DFT results

formula & symmetry & system & method & result \\
\hline
AlIn3Br12 & C2 & - & HSE06+D3 & mass density 4.363 g/cm^3; average nearest-neighbor distance ⟨d_NN⟩ 2.607 Å; unit-cell parameter a 13.27 Å; lattice parameter b 11.60 Å; length of lattice vector c 6.685 Å; β (conventional cell) 100.2 deg \\
Ti2Ni2Sn & P42/mnm & (100) surface, 10.1 Å film & r2SCAN & average nearest-neighbor distance ⟨d_NN⟩ 2.483 Å; slab thickness between the outermost nuclei 8.874 Å; separation of the closest pair of atoms 2.355 Å \\